{"formula": "potassium barium tin iodide K₂BaSnI₆", "sg": "R3", "case": "+1.6% uniaxial strain along [11-20]", "xc": "r2SCAN", "remark": "without LO-TO splitting", "highest optical phonon frequency at Γ [1/cm]": 106}
{"formula": "Cu3Au-type Ir₃Ti", "case": "at 5 GPa", "xc": "HSE06", "remark": "without LO-TO splitting", "highest optical phonon frequency at Γ [1/cm]": 215}
{"formula": "anti-CdI2-type dititanium oxide", "sg": "P3̄m1", "case": "+4.5% shear strain between [11-20] and [1-100]", "xc": "r2SCAN", "remark": "without LO-TO splitting", "highest optical phonon frequency at Γ [1/cm]": 509}
{"formula": "Bi₃S₃O₂", "sg": "I4/mmm", "case": "+0.8% biaxial strain in the (001) plane", "xc": "rVV10", "remark": "without LO-TO splitting", "highest optical phonon frequency at Γ [1/cm]": 487}
{"formula": "zirconium vanadium boride Zr₂VB₄", "sg": "Immm", "case": "+1.2% biaxial strain in the (001) plane", "xc": "PBEsol", "remark": "without LO-TO splitting", "highest optical phonon frequency at Γ [1/cm]": 887}
{"formula": "RbNaMg2As2", "sg": "P4mm", "xc": "r2SCAN+D4", "remark": "without LO-TO splitting", "highest optical phonon frequency at Γ [1/cm]": 306}
{"formula": "barium platinum selenide BaPtSe", "sg": "P6₃/mmc", "xc": "PBEsol", "remark": "without LO-TO splitting", "highest optical phonon frequency at Γ [1/cm]": 127}
{"formula": "SrGe₂Se₃", "sg": "P3̄m1", "xc": "LDA", "remark": "without LO-TO splitting", "highest optical phonon frequency at Γ [1/cm]": 196}